First-principles data

Calculations on the band of the O-H stretch of hydrogen-bonded OH bonded to Si (mixed with the O-H stretch of weakly hydrogen-bonded OH bonded to Hf and Si; one mode per cell) at the reacting site after the step O-HfCl3* + Me2NNH2 → O-HfCl2(NHNMe2)* + HCl (earlier: HfCl4 binds at O-H and loses Cl as HCl) on OH-terminated α-cristobalite SiO2(101) with 4.9 single Si-OH groups per nm² (supercell cross-section 1.6 nm²) with rev-vdW-DF2 (remark: not checked against measurements; the product may have lower forms) yield an infrared intensity per cell for polarization perpendicular to the surface of 180 km/mol.